First-principles data

tetragonal ScLaGeH in I4/mmm, tetragonal was studied in r²SCAN, where its energy of formation equals -0.85 eV/atom.

Within r2SCAN+rVV10, MoRe2Se4 in P-1 is found to have a mean electron mass of 1.41 m_e.

Within PBEsol, hexagonal PtThP in P-6m2, hexagonal (wavelength: 633, thickness: 10) is found to have a least plasma energy over polarisations of 2.63 eV, a ratio of the second-greatest to the greatest of the three principal plasma energies of 0.50, a reflectance at 633 nm of 52 %, a plasmonic quality −ε1/ε2 at 633 nm of 0.00, a lightness L* of 74 and a redness a* of 2.

tetragonal ThHS in P4/nmm, tetragonal was studied in PBEsol, where its density equals 9.22 g/cm³ and its states at Fermi level equals 0.54 per eV per atom.

tetragonal Ga4CuAs3S2 in I-4m2, tetragonal was studied in HSE06, where its volume equals 21.3 Å³/atom.

YCuSe2 in P3m1 was studied in PBEsol, where its mean width of the phonons, as a share of their frequency, at 300 K by the Boltzmann equation in PBEsol equals 2.5 %, its lattice thermal conductivity in PBEsol at 300 K in the worst direction equals 3.44 W/(m K), its ratio of the lattice thermal conductivity in PBEsol at 300 K in the best direction to that in the worst equals 1.4, its lattice thermal conductivity in its best direction at 300 K by the Boltzmann equation in PBEsol equals 4.89 W/(m K), its free path beyond which half of the heat is carried at 300 K by the Boltzmann equation in PBEsol equals 58.9 nm and its mean lattice thermal conductivity with one isotope of each element at 300 K by the Boltzmann equation in PBEsol equals 4.43 W/(m K).

tetragonal RbCsCl2F2 in I4mm, tetragonal was studied in r²SCAN, where its theoretical band gap equals 3.44 eV.

Within G0W0 with the Bethe-Salpeter equation (from r2SCAN), monoclinic ThTeO5 in C2/c, monoclinic is found to have an energy of the lowest direct exciton by G0W0 and the Bethe-Salpeter equation of 4.26 eV and a theoretical binding energy of the exciton that the optical gap counts of 0.56 eV.